GGA-PBEsol predicts that O3-NaCoO2 (R-3m) (-1% uniaxial strain along [1-100]) has an elastic strain energy of 0.865 meV/atom and a uniaxial stress σ (positive in tension) of -2.817 GPa.

GFN1-xTB (tight binding) gives RuIr₇ (Fm3̄m, #225) a polycrystalline P-wave velocity of 4.298 km s⁻¹, a transverse acoustic velocity vT in polycrystalline form of 2.442 km s⁻¹ and a Debye temperature derived from elastic moduli of 327.4 K.